{"compound": "amorphous InGaO_x (In/Ga = 1/1)", "system": "In atom (bonded to 6 O; 2.80 Å from the defect) at two interstitial H from a split H2 (charge 0; as one H on metal and a hydroxyl; the metals nearest to either H are In at 1.8 Å, Ga at 2.3 Å, In at 2.7 Å, In at 2.7 Å and In at 2.8 Å)", "method": "LAK on r²SCAN geometries", "remark": "such values missed their lab check, which had only other elements; a learned potential made the glass", "quadrupole coupling C_Q of ¹¹⁵In [MHz]": 113}
{"compound": "amorphous InGaO_x (In/Ga = 1/5)", "system": "In atom (bonded to 5 O; to 6 O without the defect; 2.50 Å from the defect) at an O vacancy holding one H (charge +1; as H on metal; the missing O was bonded to 1 In and 2 Ga; nearest metals Ga at 1.6 Å, Ga at 2.0 Å, In at 2.5 Å, Ga at 3.3 Å and Ga at 3.6 Å)", "method": "HSE06 on r²SCAN geometries", "remark": "such values missed their lab check, which had only other elements; a learned potential made the glass; the sign means little, as η is near 1", "quadrupole coupling C_Q of ¹¹⁵In [MHz]": -301}
{"compound": "amorphous InGaZnO_x (In/Ga/Zn molar ratio 5/1/3)", "system": "In atom (bonded to 5 O; 3.99 Å from the defect) at interstitial H (charge -1; as H on metal; nearest metals In at 2.0 Å, In at 2.0 Å, Zn at 2.6 Å, Zn at 3.0 Å and Ga at 3.2 Å)", "method": "r2SCAN", "remark": "such values missed their lab check, which had only other elements; a learned potential made the glass; usually not the lowest form at this charge; the sign means little, as η is near 1", "quadrupole coupling C_Q of ¹¹⁵In [MHz]": 109, "field-gradient asymmetry η": 0.97}
{"compound": "amorphous InZnO_x (In/Zn = 1/2)", "system": "In atom (with a share of the trapped electrons; neighbours O at 2.14, 2.15, 2.19 and 2.43 Å; nearest metal Zn at 2.61 Å; 1.64 Å from the defect) at an O vacancy (charge 0; the missing O was bonded to 1 In and 3 Zn; nearest metals Zn at 1.6 Å, In at 1.6 Å, Zn at 2.2 Å, Zn at 2.8 Å and In at 3.3 Å)", "method": "r2SCAN", "remark": "such values missed their lab check, which had only other elements; a learned potential made the glass; it may ionize in a larger cell", "quadrupole coupling C_Q of ¹¹⁵In [MHz]": -234, "field-gradient asymmetry η": 0.54}
{"compound": "amorphous InGaZnO_x (In/Ga/Zn molar ratio 3/2/1)", "system": "In atom (bonded to 5 O at 2.09 to 2.38 Å), defect-free, quenched sample 4", "method": "r2SCAN", "remark": "such values missed their lab check, which had only other elements; a learned potential made the glass", "quadrupole coupling C_Q of ¹¹⁵In [MHz]": 212, "field-gradient asymmetry η": 0.41}
{"compound": "amorphous InGaO_x (In/Ga = 2/1)", "system": "In atom (bonded to 7 O at 2.06 to 2.52 Å), defect-free, quenched sample 7", "method": "r2SCAN", "remark": "such values missed their lab check, which had only other elements; a learned potential made the glass", "quadrupole coupling C_Q of ¹¹⁵In [MHz]": -163, "field-gradient asymmetry η": 0.83}
{"compound": "amorphous InZnO_x (In/Zn = 5/1)", "system": "In atom (neighbours O at 2.10, 2.16, 2.17, 2.19 and 2.63 Å; H at 1.77 Å; nearest metal Zn at 3.24 Å; 1.77 Å from the defect) at interstitial H (charge -1; as H on metal; nearest metals In at 1.8 Å, Zn at 1.9 Å, In at 2.8 Å, Zn at 2.9 Å and In at 2.9 Å)", "method": "HSE06 on r²SCAN geometries", "remark": "such values missed their lab check, which had only other elements; a learned potential made the glass; usually not the lowest form at this charge", "quadrupole coupling C_Q of ¹¹⁵In [MHz]": -280, "field-gradient asymmetry η": 0.68}
{"compound": "amorphous InGaZnO_x (In/Ga/Zn molar ratio 1/1/2)", "system": "In atom (bonded to 6 O at 2.07 to 2.28 Å), defect-free, quenched sample 7", "method": "r2SCAN", "remark": "such values missed their lab check, which had only other elements; a learned potential made the glass", "quadrupole coupling C_Q of ¹¹⁵In [MHz]": 170, "field-gradient asymmetry η": 0.68}